We ran HSE06 on Pb on Mo's site in 2H-MoSe2 in P63/mmc (remark: a less sure level; spin-orbit coupling matters here, and is left out) and found that its transition level above valence band (0/-1) is 0.52 eV, its transition level below conduction band (0/-1) is 0.89 eV, its transition level above valence band (-1/-2) is 1.06 eV and its transition level below conduction band (-1/-2) is 0.36 eV. We ran DD-r2SCAN on the complex formed by substitutional Se on the As site and an As vacancy defect (Se_As–Vac_As) in GaAs (gallium(III) arsenide) (total magnetic moment 1 μB for q = -1 and 0 μB for q = -2, metastable configuration at q = -1) (remark: one charge is never the lowest (negative U); the same atoms are lower as another defect; it has rearranged away from the named sites) and found that its transition level above valence band (-1/-2) is 0.61 eV and its transition level below conduction band (-1/-2) is 0.74 eV. We ran r2SCAN+rVV10 with spin–orbit coupling on an adsorbed F atom on free-standing monolayer 2H-WSe2 under 2% biaxial compressive strain (remark: such values missed their lab check) and found that its transition level above valence band (+1/0) is -0.43 eV, its transition level below conduction band (+1/0) is 1.85 eV, its transition level relative to the vacuum level (+1/0) is -5.46 eV, its transition level above valence band (0/-1) is 0.28 eV, its transition level below conduction band (0/-1) is 1.14 eV and its transition level relative to the vacuum level (0/-1) is -4.74 eV. We ran DD-RSH-CAM on substitutional Na on the Ge site (Na_Ge) in zincblende Ge0.5Si0.5 and found that its transition level above valence band (+1/0) is 0.19 eV and its transition level below conduction band (+1/0) is 0.82 eV.